Simulation summary

compound & symmetry & theory & mean distance from Au to its 12 nearest neighbours [Å] \\
\hline
Na4Ag3AuTe2Se2 & Fmm2 & DFT-PBEsol & 3.043 \\